Calculated properties

When Na2CdGeS4 (space group Pc) is calculated with HSE06 hybrid DFT, the calculated minimum direct energy gap is 3.57 eV.

When calcite (CaCO3) is calculated with r2SCAN meta-GGA, the formation energy per atom is -2.43 eV atom⁻¹. Experiment gives CaCO3 (R-3c) a formation enthalpy of -1206.9 kJ/mol (calcite, 298 K).

When CoGe7 (space group P-43m, #215) is calculated with r2SCAN meta-GGA, the volume per atom is 22.0 A^3/atom.

When Fr3KPt2BiSb3 (space group Pmn2_1, #31) is calculated with r2SCAN+rVV10, the volume per atom is 38.2 A^3/atom.

When the (123) surface of RbTlBr4 (space group I41/a) is calculated with r2SCAN+rVV10, the γ_surf is 0.19 J/m2.

When Fe2SiN3 (space group Cmc2_1, #36) is calculated with r2SCAN meta-GGA, the formation energy per atom is -0.52 eV atom⁻¹.

When Ba2MnF7 (space group C2/c, #15) is calculated with r2SCAN+U, the density is 4.85 g cm⁻³ and the E_compound − E_competing phases is 0 meV/atom.

We ran DD-RSH-CAM with spin-orbit coupling on Rb2GeF6 (space group I-42m, #121) and found that its calculated energy band gap is 8.72 eV.

We ran r2SCAN+rVV10 on CuWNO6 (space group P-1) and found that its calculated energy band gap is 1.85 eV.

We ran r2SCAN meta-GGA on NbInAl2 (space group Pmma, #51) (NSP calculation) and found that its density is 5.67 g cm⁻³, its crystal binding energy relative to isolated atoms is 4.19 eV atom⁻¹ and its Fermi-level density of states is 0.436 per eV per atom.

We ran r2SCAN meta-GGA on KGeSe3 (space group Cc, #9) and found that its volume per atom is 31.2 A^3/atom.

When ZnMnCrTe3 (space group P1) is calculated with r2SCAN+rVV10, the net spin moment is 0.00 μ_B/atom.

When Mn6CrO7 (space group P-4m2) is calculated with r2SCAN+U, the maximum atomic magnetic moment μ_max is 3.98 μ_B, the Js is 0.00 T and the energy advantage of parallel spin alignment over the best alternative arrangement is -198 meV per magnetic atom.

When Mg3Ti5N4 (space group P6_3/mmc, #194) is calculated with r2SCAN meta-GGA, the volume per atom is 13.0 A^3/atom.

We ran r2SCAN+D4 on CNF5 (space group P1, #1) and found that its volume per atom is 12.8 A^3/atom.

We ran DFT (PBEsol) on NiRh4In3 (space group Im-3m, #229) and found that its G is 64 GPa and its Young modulus is 173 GPa.